Simulation summary

Zn3HgS3Se (R3m); GGA-PBEsol; formation energy -0.62 eV/atom
HgZnAu4Cd2Ba2 (C222); GGA-PBEsol; formation energy -0.48 eV/atom
Al3BP4 (P-4m2); PET-OMAD-S (machine-learned potential); formation energy -0.36 eV/atom
VW2B2 (P4/mbm); HSE; formation energy -0.60 eV/atom
hafnium(IV) nitride (Pnma); r²SCAN; formation energy -1.87 eV/atom
Bi3SbS4O4 (Amm2); HSE; formation energy -0.71 eV/atom
silver tetraiodomercurate (P-42m); r2SCAN+D3(BJ)-ATM; formation energy -0.51 eV/atom
zirconium tantalum silicide ZrTaSi (I4/mmm); r²SCAN; formation energy -0.77 eV/atom